Computed values

crystal & symmetry & system & method & remark & result \\
\hline
molecular O$_{2}$ at an interstitial site in a-In-Zn-O (In:Zn atomic ratio 1:3) & - & site by a void, relaxed structure for q = 0: triplet O$_{2}$, zero metal coordination on each O & HSE06 (relaxed in HSE06) & a learned potential made the glass; not checked against measurements, and a related check on crystals missed; one site in one model & effective correlation energy U -0.09 eV \\
the gas-phase dissociative ionization e⁻ + c-C4H2F4 → C4HF4⁺ (SMILES FC1(F)[C]=CC1(F)F) (rearranged) + H + 2 e⁻ & - & parent molecule: 3,3,4,4-tetrafluorocyclobutene & PBE0-D3(BJ)//ωB97X-D3(BJ) & - & thermochemical threshold energy at 0 K 12.44 eV \\
buckled-dimer Si$_{0.5}$Ge$_{0.5}$(100)p(2×2) surface without adsorbates & - & surface Si atom (bonded to 3 Ge, and to Cl of the adsorbate; 0.5 Å below the adsorbate-free surface's top heavy atom) beside reacted HCl (split into Cl (on Si) and H (on Ge)), adsorbed at a surface density of 0.82 × 10¹⁴ per cm² & r2SCAN ΔSCF on r2SCAN+rVV10 geometries & one random arrangement of the alloy; other products may be lower & core-level Si 2p3/2 binding energy (from the vacuum level of the adsorbate-free surface, calibrated to one measured line) 104.99 eV; core-level Si 2p3/2 binding-energy shift (relative to the substrate's own line) 0.78 eV; initial-state part of the Si 2p3/2 shift (relative to the substrate's own line) 0.60 eV; final-state (screening) part of the Si 2p3/2 shift (relative to the substrate's own line) 0.18 eV \\
amorphous-phase As$_{2}$Se$_{3}$ & - & reaction As-Se + H2O → As-OH + H-Se of one molecule with one As-Se bond, attack on As bonded to 3 Se, cleaving one typical 2.5 Å bond to Se that bridges 2 As at 88° & rev-vdW-DF2 on r2SCAN+rVV10 geometries & barely checked against measurements; a learned potential made the glass; probably about 0.2 eV too low, to judge by coupled cluster on molecules; the attacked bond doesn't fully break & transition-state energy (relative to the free gas and the empty glass) 1.14 eV; activation barrier (from the molecule's lowest state beside the bond) 1.06 eV \\
Ti(N(CH$_{3}$)$_{2}$)Cl$_{2}$(ad) → TiCl$_{2}$(ad) + N(CH$_{3}$)$_{2}$(ad) on Al$_{3}$Ti(110) (Al-terminated) & - & - & harmonic transition-state theory on optB88-vdW//rev-vdW-DF2 & the same calculation in rev-vdW-DF2 missed its lab check on barriers & log10 of the forward rate constant in s⁻¹ (200 °C) 3.3; log10 of the forward rate constant in s⁻¹ (300 °C) 5.0; log10 of the forward rate constant in s⁻¹ (400 °C) 6.2; log10 of the backward rate constant in s⁻¹ (300 °C, per site at unit coverages) 6.7 \\
orthorhombic ZrSi$_{2}$ & Cmcm, No. 63 & interstitial H diffusion & PBEsol on rescaled r2SCAN geometries & not checked against measurements & migration barrier for diffusion in three dimensions (without zero-point energy) 0.58 eV; migration barrier for diffusion in three dimensions (with zero-point energy from r2SCAN) 0.53 eV \\
α-cristobalite SiO2(101) with 4.9 single silanols per nm² & - & band of the Si-O stretch of OH bonded to Si (mixed with the motion of the slab's own bonds; one mode per cell) at the reacting site after the step O-Hf(C5H5)(NMe2)2* → O-HfH(C5H5)(NMe2)* + MeN=CH2 (earlier: HfCp(NMe2)3 binds at O-H and loses NMe2 as HNMe2), 1.6 nm² cell & DFT (PBEsol) & the product may have lower forms & mean length of the stretching bonds 1.636 Å \\
the gas-phase dissociative electron attachment e⁻ + CoH2Cl → CoHCl⁻ + H & - & - & CCSD(T)//ωB97X-D3(BJ) & not checked against measurements; some of this molecule's thresholds have a large triples correction; a ground state's spin is unsure; a species has a lower, rearranged form & thermochemical threshold energy at 0 K -0.98 eV \\
Ni diffusion along the Σ5(210)[001] STGB in fcc Ag & - & - & DFT (PBEsol) & the same calculation in r2SCAN missed its lab check & migration barrier of the pair of substitutional Ni and a vacancy on Ag sites (along [001]) 0.98 eV; migration barrier of the pair of substitutional Ni and a vacancy on Ag sites (along [1-20]) 1.05 eV \\
Ru(0001), with a quarter layer of O in hcp hollows (2×2) & - & N atom (bonded to 2 C and Hf; one of 2 alike) of intact adsorbed HfCp(NMe2)3, coverage 0.99 per nm² & r2SCAN on r2SCAN+rVV10 geometries & the hole is probably overscreened in this small cell & Bader charge of N (with the core hole, counting its charge) -1.18 e; adsorbate's gain of Bader electrons with the core hole (which overstates the charge transfer) 0.59 \\
hexagonal Ti & P6$_{3}$/mmc, No. 194 & vacancy-mediated Co diffusion, Ti-site substitutional–vacancy pair, vacancy also on the Ti site & optB86b-vdW on r2SCAN geometries & - & magnetic moment of Co (at the transition state) 0.5 μB \\
aqueous [MoO$_{2}$(H$_{3}$SiO$_{4}$)$_{2}$(OH)]⁻ ion & - & trigonal bipyramidal, singlet, ligand bound by 2 O, protonated at O ×6; ligand, in any protonation state: silicate & B3LYP-D4/C-PCM with no outer waters & - & O-H bond length of the most positive H 0.969 Å; zero-point energy 301.4 kJ/mol; coordination number of Mo 5 \\
underdense amorphous InGaZnO$_{4}$ of density 5.24 g/cm³ & - & Zn atom (bonded to 4 O; 3.94 Å from the defect) at an O vacancy holding one H (charge -1; as H on metal; the missing O was bonded to 1 In, 2 Ga and 1 Zn; nearest metals Zn at 1.6 Å, In at 2.0 Å, Ga at 2.3 Å, In at 3.2 Å and Ga at 3.4 Å) & r2SCAN meta-GGA & not checked against measurements; a learned potential made the glass; it may ionize in a larger cell; metals trap two of the electrons, and in HSE06 such forms are almost never as stable as charge +1; without the cell's charged background, about 0.2 eV higher per unit of positive charge; with the core hole its sign may differ & initial-state Zn 1s binding-energy shift (relative to its element's mean in the defect-free film) 0.02 eV; initial-state Zn 1s binding-energy shift (relative to the same atom without the defect) 0.19 eV \\
H interstitial in amorphous In-Ga-Zn-O (In:Ga:Zn = 2:1:1) & - & - & HSE06 (relaxed in HSE06) & a learned potential made the glass; not checked against measurements; the RPA puts such levels lower in energy; some of its traps are shallow in r2SCAN, and may ionise in a larger cell & standard deviation over sites of the transition level (+1/-1) 0.29 eV; standard deviation over sites of the transition level (+1/-1, after any downhill hop at each charge) 0.28 eV \\
hydrogen-covered GaN(0001) & - & reaction InCH3(g) + H* → InH(CH3)* (insertion in a surface bond) at a surface Ga atom, 0.75 ML H coverage, 1.05 nm² surface cell & RPBE//r2SCAN+rVV10 & not checked against measurements; other bonds change too & reaction energy (from the separated reactants to the product) -1.00 eV \\
gaseous BH3(NH2Me) & - & - & PBE0-D3(BJ) & - & dipole moment 5.27 D; HOMO energy -7.75 eV; computed HOMO-LUMO gap 7.12 eV; zero-point energy 259.7 kJ/mol; standard entropy at 298 K 279 J/(mol K); harmonic wavenumber of the strongest infrared band 2485 cm-1 \\
reaction Hf(N(CH3)2)(NH3)* → Hf(N(CH3)2)(NH2)* + H* on Hf/N-terminated HfN(100) & - & - & optB88-vdW//rev-vdW-DF2 & the same calculation in rev-vdW-DF2 missed its lab check; the program warned about an electronic state; the barrier may be too low, as DFT didn't follow the whole path & activation barrier from the adsorbed reactant 0.23 eV \\
amorphous MoO3 with 4.1 OH per nm² (a model of molybdenum's native oxide) & - & reaction Ru(EtCp)(NC4H4) → C11H12NRu* + H* (by C-H scission; Ru(EtCp)(NC4H4) = (ethylcyclopentadienyl)(pyrrolyl)ruthenium), 1.46 nm² cell, gas at 10 Pa & transition-state theory on HSE06-D3(BJ)//r2SCAN+rVV10 & r2SCAN+rVV10 missed its lab check on sticking probabilities; an upper limit; from a constrained structure, not a true saddle; its electronic state is in doubt; one patch of a glass that a learned potential made; with estimated vibrations & log10 of the net rate per site in s⁻¹, ignoring competing reactions (150 °C) -30.0; log10 of the net rate per site in s⁻¹, ignoring competing reactions (250 °C) -23.9; log10 of the net rate per site in s⁻¹, ignoring competing reactions (350 °C) -20.3; log10 of the net rate per site in s⁻¹, ignoring competing reactions (450 °C) -17.7 \\
c-In$_{2}$O$_{3}$ & - & point defect $\mathrm{H_{i}}$, +1 charge state, 1 × 10²⁰ defects per cm³, excluding phonon scattering by free carriers & r2SCAN + T-matrix and Boltzmann transport & this method missed its lab check on dopants that give free carriers; the defect's scattering is probably a little low & lattice thermal conductivity at 300 K (with only the defect's force-constant change, as if it had no mass) 12.8 W/(m K) \\
reaction of HF with Zr(OH)$_{2}$F–OZr(OH)$_{3}$ (model compound for ZrO$_{2}$) that cleaves the Zr–O linkage in aqueous solution & - & 3 further explicit waters, etchant at 1 mol/L, a second alternative to the lowest path found, a path on which the metal first binds the new group & LC-ωPBE-D3(BJ)/SMD//B3LYP-D4 & this method missed its lab check; the metal has fewer neighbors than in many solids, so may react far more easily than its film; the metal may hold too few waters; ωB97M-V's barriers on metals are below measured ones; forms with a further bridge, which can be much lower, were left out & Gibbs energy barrier at 25 °C (largest rise from the reactants or any minimum reached first) 49.6 kJ/mol \\
hexagonal Os & P6$_{3}$/mmc, No. 194 & vacancy-mediated Cu diffusion, Os-site substitutional–vacancy pair, vacancy also on the Os site & r2SCAN meta-GGA & - & Bader charge of Cu (in the lowest state) 0.19 e; magnetic moment of Cu (in the lowest state) 0.0 μB; relaxation volume (in the lowest state) -5.5 Å³; shortest Cu-Os distance (in the lowest state) 2.65 Å \\
a 5-layer stack of BN in Ab Ca Bc Ca Ab stacking & - & sites lettered from the bottom, anions in capitals & rev-vdW-DF2 & not checked against measurements & lattice constant (fixed at the lone layer's) 2.509 Å; interlayer binding energy (per interface) 21.32 meV/Å²; electrostatic potential step (vacuum above minus below) 0.0 mV; out-of-plane 2D polarization (positive upward) 0.000 pC/m \\
slab model of the tetragonal Hf$_{0.5}$Zr$_{0.5}$O$_{2}$ (112) surface (P42/nmc, free-standing, 8 cation layers) & - & indexed with a = 3.6 Å, b = 3.6 Å, c = 5.2 Å, alternating Hf/Zr planes, -3% in-plane biaxial strain, unpassivated & r2SCAN+rVV10 & not checked against measurements; the film left that phase as it relaxed, and what it became depends on the search & mean bond length of O bound to 2 cations (at the surface) 2.04 Å; mean Bader charge of O bound to 2 cations (at the surface) -1.23 e; mean bond length of O bound to 3 cations (at the surface) 2.13 Å; mean Bader charge of O bound to 3 cations (at the surface) -1.30 e \\
plasma-free ALD of Rh on Rh(111) (step 1: Rh(C5H5)(CO)2, step 2: O$_{2}$, step 3: NH$_{3}$) & - & doses: 10 Pa for 2 s then 100 Pa for 10 s then 100 Pa for 10 s, with 5 s purges & a mean-field microkinetic model on optB88-vdW//rev-vdW-DF2 (worse than guessing on published processes) & this model missed its lab check; the model has no sink for the precursor's carbon, so any that stays limits growth; no sign that the precursor is stable & highest temperature of the ALD window (scanned from 50 to 400 °C) 400 °C \\